Formula  Space group  System  Theory  Remark  Result
wurtzite gallium nitride  -  Cr$_{\mathrm{i}}$ diffusion, 3+ charge state, unpaired electrons: 3  RPA+ on HSE06's orbitals  this method missed its lab check  E$_{mig}$ (within the (0 0 1) plane) 2.28 eV
polar orthorhombic hafnium oxide  -  Ar$_{\mathrm{i}}$ diffusion, neutral charge state  RPA+ on r2SCAN's orbitals  this method missed its lab check  migration energy along the [1 0 0] direction 1.63 eV
SiC  F-43m  B migration by the interstitial mechanism, 3C, charge +3  hybrid DFT (HSE06)  -  ΔE$_{m}$ for 3D migration 3.08 eV
InAlSb2  P-4m2  Al migration by the vacancy mechanism, charge: 3, path: the easiest  HSE06 on a learned potential's paths  -  barrier height for migration 1.89 eV
InP  F-43m  As migration by the vacancy mechanism, zinc-blende, on P's site, paired with a vacancy of P, charge +1  DFT (r2SCAN)  -  ΔE$_{m}$ for 3D migration 2.43 eV; energy of the highest saddle point for an impurity jump 2.17 eV
trigonal GST-147  -  Ge$_{\mathrm{i}}$ diffusion, ion charge: 2, path: the easiest  r2SCAN+rVV10 on a learned potential's paths  -  barrier height for migration 0.91 eV
ZnS  F-43m  Ta migration by the interstitial mechanism, zinc-blende, charge +4, unpaired electrons: 1  hybrid DFT (HSE06)  In r2SCAN a form with the displaced host atom further from the guest, or the host further rearranged, lies up to 0.2 eV below the lowest compact form  ΔE$_{m}$ for 3D migration 1.05 eV
wurtzite aluminum nitride  -  As$_{\mathrm{i}}$ diffusion, 1- charge state  RPA+ on HSE06's orbitals  this method missed its lab check  ΔE$_{m}$ for three-dimensional migration 1.66 eV
zinc-blende gallium phosphide  -  As$_{\mathrm{i}}$ diffusion, 1+ charge state  DFT (r2SCAN)  -  ΔE$_{m}$ for three-dimensional migration 0.85 eV
orthorhombic disilicon dinitride oxide  -  Zn$_{\mathrm{i}}$ diffusion, neutral charge state  hybrid DFT (HSE06)  this method missed its lab check  migration energy along the [0 0 1] direction 0.48 eV
diamond-cubic germanium  -  Br$_{\mathrm{i}}$ diffusion, 1+ charge state  hybrid DFT (HSE06)  not checked against measurements  ΔE$_{m}$ for three-dimensional migration 1.79 eV
bixbyite scandium oxide  -  diffusion of Sc-site Y via Sc vacancies, 3- charge state  hybrid DFT (HSE06)  -  migration energy along [1 1 -1] 2.74 eV; energy of the highest saddle point for an impurity jump 2.65 eV
FeNi$_{3}$  I4/mmm, #139  Ni$_{\mathrm{i}}$ diffusion, path: the easiest  r2SCAN on a learned potential's paths  -  barrier height for migration 0.30 eV
hcp titanium  -  diffusion of Ti-site Pd via Ti vacancies  DFT (r2SCAN)  -  E$_{mig}$ within the (0 0 1) plane 0.80 eV; energy of the highest saddle point for an impurity jump 0.80 eV; upper bound to the energy barrier for migration in three dimensions 0.89 eV; activation energy of the diffusion coefficient 3.02 eV; formation energy of a vacancy 2.34 eV; vacancy–solute binding energy (positive values indicate attraction) 0.12 eV
KH  -  H migration by the vacancy mechanism, rock-salt, charge +1  RPA+ on r2SCAN's orbitals  -  E$_{mig}$ for a single NN jump of 4.00 Å 0.46 eV
La2O3  P-3m1  Fe migration by the vacancy mechanism, hexagonal, on La's site, paired with a vacancy of La, charge -3, unpaired electrons: 5  hybrid DFT (HSE06)  -  E$_{mig}$ within the (0 0 1) plane 1.49 eV; energy of the highest saddle point for an impurity jump 1.22 eV
BN  -  Br migration by the interstitial mechanism, zinc-blende, charge -1  DFT (r2SCAN)  this method missed its lab check  ΔE$_{m}$ for three-dimensional migration 4.20 eV
MoS2  P63/mmc  Zn migration by the interstitial mechanism, bulk 2H, charge 0  hybrid DFT (HSE06)  -  E$_{mig}$ within the (0 0 1) plane 0.94 eV
delafossite LaCuO$_{2}$  -  Cu$_{\mathrm{i}}$ diffusion, ion charge: 1, path: the easiest  HSE06 on a learned potential's paths  -  barrier height for migration 0.60 eV
ZnO  -  Mn migration by the interstitial mechanism, wurtzite, charge +2, unpaired electrons: 5  RPA+ on HSE06's orbitals  this method missed its lab check  ΔE$_{m}$ for three-dimensional migration 0.75 eV
layered perovskite strontium pyroniobate  Cmc2$_{1}$, #36  Sr vacancy diffusion, ion charge: 2, path: the easiest  r2SCAN on a learned potential's paths  -  barrier height for migration 3.06 eV
monoclinic zirconia  -  diffusion of Zr-site Ta via Zr vacancies, 3- charge state  DFT (r2SCAN)  -  migration energy along [0 0 1] 3.26 eV; energy of the highest saddle point for an impurity jump 2.31 eV; two-dimensional migration barrier ΔE$_{m}$ in the (1 0 0) plane (upper limit) 3.36 eV; upper bound to the energy barrier for migration in three dimensions 4.16 eV
In$_{2}$S$_{3}$ (indium sulfide)  R-3c, #167  S$_{\mathrm{i}}$ diffusion, path: the easiest  r2SCAN on a learned potential's paths  -  barrier height for migration 0.39 eV
rutile tin dioxide  -  Mn$_{\mathrm{i}}$ diffusion, 3+ charge state, unpaired electrons: 4  hybrid DFT (HSE06)  -  migration energy along [0 0 1] 0.64 eV
zinc-blende ZnSe  -  Be$_{\mathrm{i}}$ diffusion, 2+ charge state  DFT (r2SCAN)  -  ΔE$_{m}$ for 3D migration 1.04 eV
wurtzite beryllium oxide  -  As$_{\mathrm{i}}$ diffusion, 1- charge state  hybrid DFT (HSE06)  -  ΔE$_{m}$ for 3D migration 1.01 eV
chalcopyrite silver gallium telluride  -  Ag$_{\mathrm{i}}$ diffusion, ion charge: 1, path: the easiest  r2SCAN+rVV10 on a learned potential's paths  -  barrier height for migration 0.13 eV
zinc-blende ZnTe  -  Co$_{\mathrm{i}}$ diffusion, 1+ charge state, unpaired electrons: 2  hybrid DFT (HSE06)  The search reached its limit of time before it had tried every likely hop, so a lower path is likelier than usual; this method missed its lab check  ΔE$_{m}$ for three-dimensional migration 0.36 eV
zircon-type hafnium silicate  -  H$_{\mathrm{i}}$ diffusion, 1+ charge state  RPA+ on HSE06's orbitals  this method missed its lab check  migration energy along the [0 0 1] direction 0.46 eV
W  Im-3m  W migration by the interstitial mechanism, path: the easiest  r2SCAN on a learned potential's paths  -  barrier height for migration 0.15 eV
rutile titanium dioxide  -  As$_{\mathrm{i}}$ diffusion, 5+ charge state  hybrid DFT (HSE06)  The test that the top is a first-order saddle didn't settle  migration energy along [0 0 1] 0.59 eV
diamond-cubic carbon  -  B$_{\mathrm{i}}$ diffusion, 1- charge state, unpaired electrons: 2  RPA+ on HSE06's orbitals  The program warned of lost_moment  ΔE$_{m}$ for three-dimensional migration 4.03 eV